{"compound": "α-divanadium pentoxide", "space_group": "Pmmn", "system": "(010) face, 5.8 Å film", "method": "PBE+U", "electron affinity [eV]": 4.58, "measured": "V2O5 (Pmmn): electron affinity 6.46 eV"}
{"compound": "CdCl2", "space_group": "R-3m", "system": "sheet, 4 layers", "method": "PBE+D3(BJ)", "electron affinity [eV]": 4.38}
{"compound": "AgBa2Sb", "space_group": "Fm-3m", "system": "(110) face, 11.6 Å film", "method": "PW91", "electron affinity [eV]": 2.68}
{"compound": "alpha-tin(II) oxide", "space_group": "P4/nmm", "system": "sheet, 1 layer", "method": "LDA", "electron affinity [eV]": 2.49, "measured": "SnO (P4/nmm): electron affinity 3.8 eV (printed film about 4 nm thick, UPS)"}
{"compound": "rutile-type silicon(IV) oxide", "system": "(001) face, 5.4 Å film", "method": "LDA", "electron affinity [eV]": 3.91, "measured": "SiO2 (phase not stated): electron affinity 0.9 eV"}
{"compound": "antifluorite dimagnesium silicide", "system": "(110) face, 6.7 Å film", "method": "SCAN", "electron affinity [eV]": 4.07}
{"compound": "PtSnS4", "system": "sheet", "method": "HSE06", "electron affinity [eV]": 4.55}
{"compound": "In3GaTe2Se2", "space_group": "Cm", "system": "sheet, 2 layers", "method": "LDA", "remark": "doubtful", "electron affinity [eV]": 4.68}
{"compound": "zinc-blende GaP", "space_group": "F-43m", "system": "(110) surface, 11.7 Å film", "method": "MS2", "electron affinity [eV]": 4.19, "measured": "electron affinity 3.45 eV (single crystal, (110) face, cleaved surface, approximate preliminary value, photoemission)"}
{"compound": "PtZrSe4", "space_group": "P2/m", "system": "sheet, 3 layers", "method": "LDA", "remark": "doubtful: the cells may differ in a second way, such as a distortion that only some of them made, so their differences needn't come from the stated change", "electron affinity [eV]": 5.21}
{"compound": "SiGe", "space_group": "P-3m1", "system": "(11-20) surface, 7.9 Å film, hydrogen-capped", "method": "HSE06", "electron affinity [eV]": 3.06}
{"compound": "12R-plumbous iodide", "space_group": "R-3m", "system": "sheet, 1 layer", "method": "LAK", "electron affinity [eV]": 3.44}